Computed values

## MgCdZn2Te4 (P-4m2)
r2SCAN results
remark: without LO-TO splitting
highest optical phonon frequency at Γ: 285 1/cm

## AsIrTe (Pmn21), ε_biax = -1% in the (100) plane
SevenNet-0 (machine-learned potential) results
strain energy E_s: 1.919 meV atom⁻¹
average in-plane stress (tensile positive): -1.445 GPa

## CNNb2Ru2 (Pm)
HSE06 results
E_f: -0.26 eV per atom

## Ag4AlTi (Cmmm)
HSE06 results
electronic DOS in a window of about ±0.2 eV centered on the Fermi energy: 0.304 states/eV per atom

## GaInScZn (Pmmm)
LDA results
volume: 17.4 Å³ per atom

## AlCa3O (Pm-3m), [110] axis strained uniaxially by +1%
SOGGA results
lowest q = 0 optical phonon frequency ν_opt (minus sign if imaginary): 147.6 1/cm

## HfS8Sn2Zr (Cm)
rVV10 results
orientationally averaged effective hole mass (harmonic average): 0.820 m_e
G_H: 20.61 GPa
aggregate Young's modulus Y (VRH): 52.19 GPa
maximum zone-centre phonon frequency ω_max of the modelled cell: 333.6 1/cm
alloy formation enthalpy from the P3m1 parent compounds ZrSnS4 and HfSnS4: 0.169 meV atom⁻¹
ν (Hill average): 0.266

## Zn2Cd2SeTe3 (C2)
r2SCAN results
remark: without LO-TO splitting
highest optical phonon frequency at Γ: 196 1/cm

## CdPb3Se6Sn2 (Amm2)
WC results
electronic DOS in a window of about ±0.4 eV centered on the Fermi energy: 0.071 states/eV per atom

## AgZn2Zr (F-43m)
HISS results
B_0: 112 GPa

## Mg2STe3Zn2 (Cm)
r2SCAN results
E_f: -0.89 eV per atom

## Rb4Li2BiSb (Amm2), +1.5% uniaxial strain along [001]
HSE06 results
calculated E_g^dir: 1.200 eV
strain energy E_s: 0.450 meV atom⁻¹
σ_uniaxial (tensile > 0): 0.236 GPa

## InAlTe3 (R3c)
PBEsol results
E_f: -0.26 eV per atom

## Ti6Ga2N (I4/mmm)
MACE-MPA-0 (machine-learned potential) results
remark: doubtful
E_f: -0.71 eV per atom

## LaNbO4 (I41/amd)
WC results
E_f: -3.18 eV per atom

## Cd3ClI2P (Pm)
MACE-MPA-0 (machine-learned potential) results
volume: 35.3 Å³ per atom

## C2MgMnO6 (R-3)
PET-OMat-S (machine-learned potential) results
lowest q = 0 optical phonon frequency ν_opt (minus sign if imaginary): 170.2 1/cm

## Cl2Pb3Si (C2/m)
PET-MAD-S 1.6 (machine-learned potential) results
maximum zone-centre phonon frequency ω_max of the modelled cell: 305.9 1/cm

## BaAg2SnO4 (I222)
SevenNet-0 (machine-learned potential) results
lowest q = 0 optical phonon frequency ν_opt (minus sign if imaginary): 44.94 1/cm

## Heusler Co2MnSb (Fm-3m)
PET-OMat-S (machine-learned potential) results
E_f: -0.09 eV per atom

## FeO4Ta (I-4m2), under biaxial strain of -3.6% in the (001) plane, other dimensions fixed
r2SCAN+rVV10 results
strain energy E_s: 57.30 meV atom⁻¹
average in-plane stress (tensile positive): -22.66 GPa

## Ag2AlInO4 (C2/m)
PET-OMAD-S (machine-learned potential) results
volume: 12.8 Å³ per atom

## CaPt3Si (I4mm)
LDA results
electronic DOS in a window of about ±0.2 eV centered on the Fermi energy: 0.272 states/eV per atom

## NaRhSe2 (R3m)
HSEsol results
calculated E_g^dir: 1.859 eV